{"compound": "ScAuCuGa", "space_group": "F-43m", "method": "r2SCAN+SOC", "density of electronic states g(E) within roughly 0.2 eV on either side of the Fermi level [states/eV per atom]": 0.350, "average band velocity magnitude at E_F [10⁵ m/s]": 6.351}
{"compound": "VMnGaC", "space_group": "P-3m1", "system": "cobalt-on-manganese substitution, 1 in every 8 substituted", "method": "DFT-PBEsol", "density of electronic states g(E) within roughly 0.4 eV on either side of the Fermi level [states/eV per atom]": 0.592, "spin polarization near E_F [%]": -3.01, "net spin magnetic moment per cell [Bohr magnetons]": 15.51, "maximum atom-resolved spin moment [Bohr magnetons]": 1.987}
{"compound": "MgHfAl2", "space_group": "P4/mmm", "system": "copper-on-magnesium substitution, 1 in every 8 substituted", "method": "hybrid DFT (HSE06)", "density of electronic states g(E) within roughly 0.4 eV on either side of the Fermi level [states/eV per atom]": 0.249}
{"compound": "BaSr4InAl5", "space_group": "P-6m2", "system": "gallium-on-aluminum substitution (3-fold site), 1 in every 20 substituted", "method": "DFT (r2SCAN)", "density of electronic states g(E) within roughly 0.4 eV on either side of the Fermi level [states/eV per atom]": 0.551}
{"compound": "CaF2-type platinum dialuminide", "system": "mercury-on-aluminum substitution, 1 in every 16 substituted", "method": "PET-OMAD-S (machine-learned potential)", "energy of substitution [eV]": 1.56}
{"compound": "Hf2VSnSe8", "space_group": "P2/m", "method": "rVV10", "remark": "not the ground state", "density of electronic states g(E) within roughly 0.4 eV on either side of the Fermi level [states/eV per atom]": 0.447, "spin polarization near E_F [%]": 35.12, "polycrystalline shear modulus in the Voigt-Reuss-Hill approximation [GPa]": 18.57, "polycrystalline Young's modulus (Hill) [GPa]": 47.80, "maximum atom-resolved spin moment [Bohr magnetons]": 1.001, "Poisson's ratio ν_H in the Hill approximation": 0.287}
{"compound": "TiNi4Cu3", "space_group": "I4/mmm", "system": "(100) surface, 5.5 Å film", "method": "DFT (r2SCAN)", "density of electronic states g(E) within roughly 0.2 eV on either side of the Fermi level [states/eV per atom]": 0.708}
{"compound": "La6SbAs5", "space_group": "C2/m", "method": "DFT-PBEsol", "density ρ [g/cm³]": 6.275, "mean distance to the closest neighbouring atom [Å]": 3.041, "lattice parameter a [Å]": 7.557, "b lattice parameter [Å]": 13.08, "lattice parameter c [Å]": 7.551, "lattice parameter β (conventional cell) [°]": 109.5}
{"compound": "Sc3Zn9Al2", "space_group": "C2/m", "system": "Zr substituting for Sc (12-fold site), 1 in 6", "method": "hybrid DFT (HSE06)", "density of electronic states g(E) within roughly 0.4 eV on either side of the Fermi level [states/eV per atom]": 0.363}
{"compound": "HCoO2", "space_group": "R-3m", "system": "neutral Co vacancy, 64-atom cell, from the pure elements", "method": "DFT (r2SCAN)", "remark": "doubtful: the cell's symmetry or starting geometry may have kept it from a lower structure", "formation enthalpy [eV]": 4.88}
{"compound": "Ti2Sn2SSe7", "space_group": "P3m1", "system": "neutral interstitial selenium, relative to the pure elements, supercell of 36 atoms", "method": "r2SCAN+rVV10+SOC", "remark": "doubtful: it includes the strain energy of another functional's geometry", "formation enthalpy [eV]": 1.68}
{"compound": "TiTaRu2", "space_group": "Cmmm", "system": "neutral tantalum-site vacancy (next to 8 Ru, 4 Ta and 2 Ti), 24 atoms per supercell", "method": "rev-vdW-DF2", "density of electronic states g(E) within roughly 0.4 eV on either side of the Fermi level [states/eV per atom]": 0.479}